Computed values

crystal; symmetry; case; theory; result
Ti2TaAl3; Cmmm; -; PET-OMat-S (machine-learned potential); lowest optical phonon frequency at Γ (imaginary shown as negative) 176.5 cm-1
trigonal HfTiSe2Te2; P-3m1; +1.5% uniaxial strain along [11-20], other dimensions held; rVV10; lowest optical phonon frequency at Γ (imaginary shown as negative) 25.04 cm-1
orthorhombic Sr3Zn4; Immm; -; HSE06 hybrid DFT; lowest optical phonon frequency at Γ (imaginary shown as negative) 55.98 cm-1
15R-zinc sulphide; -; +3% biaxial strain in the (0001) plane; r2SCAN meta-GGA; lowest optical phonon frequency at Γ (imaginary shown as negative) 50.39 cm-1
Pb2Zn2SeSTe2; Pm; -; r2SCAN meta-GGA; lowest optical phonon frequency at Γ (imaginary shown as negative) 34.99 cm-1
orthorhombic K2AuAs; Cmcm; -; PET-OMAD-S+D3(BJ) (machine-learned potential); lowest optical phonon frequency at Γ (imaginary shown as negative) 52.08 cm-1
tetragonal Ba4SrO5; I4/m; +3.38% shear strain between [110] and [001]; r2SCAN meta-GGA; "lowest optical phonon frequency at Γ (imaginary shown as negative) 70.57 cm-1; relative permittivity εr (electronic contribution, averaged over directions) 3.834; n_avg (long-wavelength limit, mean over directions) 1.958"
rhombohedral In3GaNAs3; R3m; -; GGA-PBEsol; lowest optical phonon frequency at Γ (imaginary shown as negative) -44.91 cm-1
PbCd2STe2; P3m1; -; GGA-PBEsol; lowest optical phonon frequency at Γ (imaginary shown as negative) 28.77 cm-1
orthorhombic CuGaSeTe; I212121; -; GGA-PBEsol; lowest optical phonon frequency at Γ (imaginary shown as negative) 56.33 cm-1
monoclinic Lu6In3PN2; C2/m; -; r2SCAN meta-GGA; lowest optical phonon frequency at Γ (imaginary shown as negative) 59.38 cm-1
TaIrRhZn; I-4m2; -0.75% uniaxial strain along [001]; HSE06 hybrid DFT; lowest optical phonon frequency at Γ (imaginary shown as negative) 136.9 cm-1
cubic Cu2Si; Fm-3m; on the lattice of Cu2Ge; GGA-PBEsol; lowest optical phonon frequency at Γ (imaginary shown as negative) 139.6 cm-1
tetragonal Ta5NbC4; P4/m; -; CHGNet 0.3.0 (machine-learned potential); lowest optical phonon frequency at Γ (imaginary shown as negative) 33.81 cm-1
hexagonal Cu3Sn; P63/mmc; -; GGA-PBEsol; lowest optical phonon frequency at Γ (imaginary shown as negative) 85.06 cm-1
tetragonal AgZn2InO4; I-42m; -3% uniaxial strain along [110], other dimensions held; r2SCAN meta-GGA; lowest optical phonon frequency at Γ (imaginary shown as negative) 40.73 cm-1